DFT results

compound  case  method  d(Al–As) [Å]
gaseous Al(AsH3)  name: (arsine)aluminium  ωB97X-D3(BJ)  2.696